Computed values

When ScB2N3 (C2/m) is calculated with DFT (PBE), the mean atomic volume is 9 Å^3/atom.
When a molybdenum dopant on a titanium site (site 1 of 2) in trigonal HfTi₂NbN₄ (P3m1) (1 in 8) is calculated with SevenNet-l3i5 (machine-learned potential), the substitution energy is 2.9 eV.
When the (110) face of zinc blende boron monoarsenide (6.8 Å film) is calculated with DFT (PBEsol), the mean nearest-neighbour distance is 2.023 Å, the geometric slab thickness excluding atomic radii is 5.421 Å and the minimum interatomic distance is 1.999 Å.
We ran rSCAN on the (010) face of monoclinic lanthanum yttriate (P2₁/m) (7.5 Å film) (remark: doubtful: it includes the strain energy of another functional's geometry) and found that its surface energy per unit area is 1.2 J/m^2.